* amorphous InGaZnO4 (cooled at 270 K/ps), In atom (bonded to 6 O at 2.08 to 2.33 Å), defect-free, quenched sample 6: r2SCAN with semicore states (remark: such values missed their lab check, which had only other elements; a learned potential made the glass) C_Q (e²qQ/h) of ¹¹⁵In 167 MHz
* amorphous In-Ga-Zn oxide (In:Ga:Zn = 4:2:3), In atom (bonded to 6 O at 2.08 to 2.32 Å), defect-free, quenched sample 2: HSE06 on r2SCAN geometries (remark: such values missed their lab check, which had only other elements; a learned potential made the glass; the sign means little, as η is near 1) C_Q (e²qQ/h) of ¹¹⁵In -158 MHz
* amorphous phase of In-Ga-Zn-O with 10:1:1 cation stoichiometry, In atom (bonded to 6 O and 1 H; to 6 O without the defect; 2.05 Å from the defect) at an O vacancy holding one H (charge +1; as H on metal; the missing O was bonded to 4 In; nearest metals In at 2.1 Å, In at 2.2 Å, In at 2.3 Å, In at 2.6 Å and In at 3.5 Å): HSE06 on r2SCAN geometries (remark: such values missed their lab check, which had only other elements; a learned potential made the glass) C_Q (e²qQ/h) of ¹¹⁵In -230 MHz
* In₂O₃ (amorphous), In atom (bonded to 6 O; 3.07 Å from the defect) at interstitial H (charge +1; as a hydroxyl; nearest metals In at 2.6 Å, In at 2.7 Å, In at 2.8 Å, In at 2.9 Å and In at 3.1 Å): LAK on r2SCAN geometries (remark: such values missed their lab check, which had only other elements; a learned potential made the glass) C_Q (e²qQ/h) of ¹¹⁵In -235 MHz